DFT results

When Ta$_{2}$NbAlCN$_{3}$ (space group Pmm2) is calculated with GGA-PBEsol, the density of states within about 0.4 eV of the Fermi level is 0.290 states/eV per atom.

When a Hf dopant on an Y site in C14 YOs$_{2}$ (space group P6$_{3}$/mmc) (dopant: Hf, 25%) is calculated with WC, the density of states within about 0.4 eV of the Fermi level is 0.929 states/eV per atom.